| formula | space group | case | experiment | theory | theoretical band gap Eg [eV] |
|---|---|---|---|---|---|
| ZnCs₂F₅ | P4/mmm | ε_biax = +2% in the (001) plane, all other strains zero | - | DFT (LDA) | 0.0 |
| Ga₄PAsSb₂ | Pmm2 | - | - | HISS+SOC | 0.9 |
| NaCs₂AsBr₆ | Fm3̄m | - | - | DFT-HSE06 | 3.2 |
| CoNi5 | P4/mmm | - | - | DFT (LDA) | 0.0 |
| TlPS2TeSe | P1 | - | - | DFT-HSE06 | 1.5 |
| Ca₂SbAu | I4/mmm | - | - | DFT-HSE06 | 0.3 |
| InAu₂Pd | I4̄m2 | - | - | LAK | 0.0 |
| Al₄NAs₂Sb | I4̄ | - | - | HSEsol+SOC | 0.6 |
| Li2Ga2Se3Te | C2 | -2% biaxial strain in the (010) plane | - | DD-r²SCANH+SOC | 3.3 |
| Pd₂Cl₅F₃ | Cm | - | - | DFT-HSE06 | 1.5 |
| Ta₂SrBa₃O₉ | P3̄m1 | - | - | DFT-HSE06 | 4.9 |
| Al₂B₆N₅P₃ | P3m1 | under biaxial strain of -1.5% in the (0001) plane | - | DFT-HSE06 | 0.6 |
| TaLiNa₂S₄ | P4̄2m | - | - | TPSSh | 4.0 |
| TlKI₂ | R3m | - | - | RS-DDH+SOC | 4.1 |
| PbMgPAs | I2₁2₁2₁ | - | - | HSEsol | 0.7 |
| B₄N₃P | Cm | under biaxial strain of -1% in the (001) plane | - | GW (G0W0 from r²SCAN) | 1.9 |
| NiSiO₃ | R3̄ | uniaxially strained by -1.5% along [0001] | - | PBEsol+U+SOC | 3.5 |
| Al4Se3O2 | C2/m | - | - | DFT-HSE06 | 0.0 |
| TiO2(B) | C2/m | +1% uniaxial strain along [001] | TiO2 (TiO2 (B), C2/m): band gap 3.0 eV (n-type) | HISS | 5.1 |
| La4Cu3Ge | Pmm2 | +1.6% biaxial strain in the (001) plane | - | HISS | 0.0 |
| TiHfGa6 | P4/mmm | - | - | SOGGA | 0.0 |
| AgAuPtPd₂La | Cm | - | - | DFT (LDA) | 0.0 |
| MgCaTe₂ | Cmcm | - | - | DD-RSH-CAM | 2.6 |
| rhombohedral Sb | - | - | Sb (amorphous): band gap 0.1 eV | HSE12 | 0.0 |